r2SCAN+rVV10 run on hydroxylated m-ZrO₂(-111) (4.5 bridging OH/nm²) after adsorption of 0.8 HCl/nm², 1.33 nm² cell (remark: a rebuilt layer, which a real surface needn't reach) finished: mean Bader charge before the modification (surface O bonded to 1 H of the added atoms) = -1.26 e, mean Bader charge after the modification (surface O bonded to 1 H of the added atoms) = -1.25 e
RPBE at r2SCAN's lattice run on rutile GeO2 (P42/mnm), vacancy of O next to interstitial H, charge +1, C2v symmetry (remark: the H fills the vacancy) finished: mean distance from H to 2 Ge neighbours (for the defect's H) = 1.850 Å
r2SCAN+rVV10 run on bare Si0.5Ge0.5(100), with buckled dimers (p(2×2)), Si atom (in Cl5Si2; bonded to 3 Cl and Si) of reacted Si2Cl6 (split into Cl5Si2 (on Ge) and Cl (on Si)), coverage 0.82 per nm² (remark: one random arrangement of the alloy; other products may be lower) finished: shortest bond length Si-Cl = 2.02 Å, longest bond length Si-Cl = 2.10 Å, bond length Si-Si = 2.35 Å, height above the adsorbate-free surface's top heavy atom = 2.8 Å
PW6B95-D3(BJ)//ωB97X-D3(BJ) run on gas-phase silylation Ni(tmeda)Cl2 + SiH4 → Ni(tmeda)(SiH3)Cl + HCl, tmeda: tetramethylethylenediamine (remark: not checked against measurements) finished: activation enthalpy at 298 K (from separated reactants, triplet path) = 141.2 kJ/mol
r2SCAN+rVV10//rev-vdW-DF2 run on CH3 adsorbed on Si-terminated tetragonal WSi2(112) precovered with 4.8 CH3 per nm², 1.24 nm² cell (remark: the same calculation in rev-vdW-DF2 missed its lab check on clean surfaces) finished: adsorption energy (negative if bound) = -1.36 eV, change in adsorption energy from the clean surface (positive if weaker) = 1.50 eV
r2SCAN on r2SCAN+rVV10 geometries run on OH-terminated β-Ga₂O₃(010) with 5.8 terminal and 5.8 bridging hydroxyls per nm², Al atom (in C2H6Al; bonded to 2 C, and to 3 O of the surface) of the adsorbed product of the step O-H* + AlMe3 → O-AlMe2* + CH4, coverage 0.73 per nm² (remark: the product may have lower forms) finished: Bader charge of Al (ground state) = 2.40 e, Bader charge of Al (with the core hole, counting its charge) = 2.62 e, adsorbate's gain of Bader electrons with the core hole (which overstates the charge transfer) = 0.30
dielectric-dependent range-separated hybrid r2SCAN run on single Ni adatom on a free-standing 2H MoS₂ monolayer with 2% in-plane biaxial compression (remark: a charge is only barely stable) finished: most stable charge with Fermi level in mid gap = 0.00 e, highest stable charge = 1 e, lowest stable charge = -1 e
DD-r2SCAN + one-dimensional multiphonon theory with HSE06 coupling run on HfZrO4 (Pc), Ta on Hf's site next to interstitial H, net spin 1 μB at charge +1 and 0 μB at charge 0, in a metastable form at charge +1 (remark: one charge is never the lowest (negative U); a lower electronic state was found; one vibration describes it poorly; the host also self-traps holes; such values missed their lab check badly, and real capture can be far faster) finished: direct multiphonon capture cross-section at 300 K (hole capture at charge 0) = 3.3e-18 cm²
transition-state theory on ωB97M-V//r2SCAN+rVV10 run on hydroxylated rutile SnO₂ (110) surface with terminal and bridging OH densities of 4.7 and 4.7 nm⁻² respectively, reaction O-InCl2* + H2O → O-InCl(OH)* + HCl (co-reactant's ligand exchange; following O-H* + InCl3 → O-InCl2* + HCl; the grafted In is bonded to one O and one OH of the surface), 1.29 nm² cell (remark: r2SCAN+rVV10 missed its lab check on barriers; sensitive to the slab's thickness; the products lie above the transition state) finished: log10 of the rate of crossing the barrier in s⁻¹ (from the gas at 1 Torr, per free site, 200 °C) = -0.6, log10 of the rate of crossing the barrier in s⁻¹ (from the gas at 1 Torr, per free site, 300 °C) = -0.2, log10 of the rate of crossing the barrier in s⁻¹ (from the gas at 1 Torr, per free site, 400 °C) = 0.1, log10 of the rate constant of crossing the barrier in s⁻¹ (from the adsorbed state, 100 °C) = -1.9, log10 of the rate constant of crossing the barrier in s⁻¹ (from the adsorbed state, 200 °C) = 1.2, log10 of the rate constant of crossing the barrier in s⁻¹ (from the adsorbed state, 300 °C) = 3.2
r2SCAN+rVV10 run on low-cristobalite SiO₂(101) (single-silanol coverage: 4.9 nm⁻²), band of the bend of OH bonded to Si (the higher in wavenumber of 2 such; one mode per cell) at the reacting site before the step O-Hf(C5H5)2Cl* + H2O → O-Hf(C5H5)2(OH)* + HCl (earlier: HfCp2Cl2 binds at O-H and loses Cl as HCl), 1.6 nm² cell (remark: such values missed their lab check in r2SCAN+rVV10) finished: harmonic wavenumber = 1023 cm-1, harmonic wavenumber with D in place of H = 781 cm-1
HSE06 run on ferroelectric orthorhombic hafnium oxide, Sr–H defect pair (Sr_Hf–Hᵢ), charge 0, spin 1/2, about C1 symmetry, nucleus: Sr with 7 O at 2.32 to 2.49 Å and 1 H at 2.41 Å, part of the defect, 2.32 Å from the atom with the most spin (remark: this charge is never the stable one; the electron may be partly the host's own; the isotropic part lacks core polarization) finished: isotropic ⁸⁷Sr hyperfine coupling a = -20.5 MHz, axial ⁸⁷Sr hyperfine coupling b (A∥ = a + 2b) = -7.15 MHz
HSE06-D3//r2SCAN+rVV10 run on hexafluorobutadiene adsorbed on bare GaAs(110), coverage 0.74 per nm², intact (remark: the same calculation in r2SCAN+rVV10 missed its lab check) finished: adsorption energy (negative if bound) = -1.04 eV